| Formula | Space group | Functional | Plasma frequency [eV] | Rms Fermi velocity [×10⁵ m/s] | Resistivity times mean free path [×10⁻¹⁶ Ω m²] | Lowest plasma frequency [eV] | Highest plasma frequency [eV] | Resistivity times mean free path along best axis [×10⁻¹⁶ Ω m²] |
|---|---|---|---|---|---|---|---|---|
| Sr4PtN | C2/c | r2SCAN | 2.13 | 3.27 | 38.0 | 1.27 | 2.86 | 23.7 |